At the r²SCAN+D3(BJ) level, monoclinic La<sub>2</sub>YF<sub>3</sub>At<sub>6</sub> (space group Cm) shows an enthalpy of formation of -2.68 eV atom⁻¹.
According to vdW-DF-cx, tetragonal YAlSi (space group I4<sub>1</sub>md) has an enthalpy of formation of -0.66 eV atom⁻¹.
At the optPBE-vdW level, tetragonal Ba<sub>3</sub>Ti<sub>2</sub>S<sub>6</sub> (space group I4/mmm) shows an enthalpy of formation of -1.97 eV atom⁻¹.
According to RPA@r²SCAN, trigonal HfPt<sub>2</sub>O<sub>6</sub> (space group P-31m) has an enthalpy of formation of -1.55 eV atom⁻¹.